The (010) surface of BaWN3 (C2/m) (7.7 Å film) was studied in TASK, where its ionization potential equals 2.49 eV. Within r²SCAN, F8NiPd2 (C2/m, monoclinic) (remark: not the ground state) is found to have a density of states within about 0.4 eV of the Fermi level of 0.383 states/eV per atom, a spin polarisation near the Fermi level of -34.76 % and a largest spin moment on one atom of 1.691 μB. Within HSE, InAl3As3Sb (P3m1) is found to have a volume of 25.8 Å³/atom. a (100)-oriented Co2Cu5 surface (Immm, orthorhombic) (film 6.1 angstroms in thickness) was studied in GGA-PBEsol, where its work function equals 4.58 eV. Manganese on the cobalt site (site 1 of 3) in AgCo4Ir3 (P2/m, monoclinic) (sublattice concentration 1/16) was studied in r²SCAN (remark: doubtful), where its substitution energy equals -0.72 eV. A neutral H interstitial in BaSrAl4O8 (Imm2) (28-atom cell) was studied in TM, where its net spin moment of the cell equals 0.958 μB and its largest spin moment on one atom equals 0.124 μB. Within SG4, MoNi4Pt (F-43m, cubic) is found to have a density of states within about 0.4 eV of the Fermi level of 0.998 states/eV per atom. Lithium on the zinc site in IrSrZn2 (P63/mmc, hexagonal) (sublattice concentration 1/16) was studied in r²SCAN, where its lattice constant a equals 4.310 Å, its lattice constant c equals 10.68 Å, its mean distance from the doped site to its 6 nearest neighbours equals 2.591 Å and its change in volume per atom equals -0.112 %.